Calculated properties

Interstitial O in Ca2TiO4 (space group Pnma) was studied in r2SCAN with HSE06 band edges, where its ZPL for capture of a valence-band hole (initial charge state -2) equals 2.94 eV, its reorganization energy for hole capture by the q = -2 defect equals 1.25 eV, its average phonon energy ⟨ħω⟩ for hole trapping at a defect of charge -2 equals 43 meV, its lower limit on the Huang–Rhys factor for hole capture by a center of charge -2 equals 29.1, its classical barrier for nonradiative hole capture in charge state -2 equals 0.58 eV and its PL peak position for radiative hole capture by the -2 charge state equals 1.69 eV. A (100) slab of CaMnP2O7 (calcium manganese diphosphate) (space group #2) (O-terminated, with O beneath, from the bulk band edges) was studied in r2SCAN+U, where its valence band maximum below the vacuum level equals 7.33 eV. Within r2SCAN with HSE06 band edges, a native O interstitial in MgBaO2 (space group #129) (remark: further charges may be stable) is found to have an unpaired electron number in the q = 0 state of 0.00, an unpaired electron number in the q = -1 state of 1 and an unpaired electron number in the q = -2 state of 0.00. Within r²SCAN, the (331) surface of Hf5N2 (space group C2/c) (ending in Hf5N2 over Hf5N2) is found to have an E_surf of 2.33 J m⁻².